Simulation summary

isolated slab with 6 metal-atom layers built from bulk P21/c Hf0.5Zr0.5O2 in the (001) orientation, Hf and Zr in alternate planes, 2×1 cell, bare, doped with 1 Ce for Hf per 53 Å² cell, dopants in the second cation layer at the face with the lower vacuum level before doping by r2SCAN+rVV10 (remark: this method missed its lab check) => Ce segregation energy relative to the film centre, negative when favourable -0.013 eV per Ce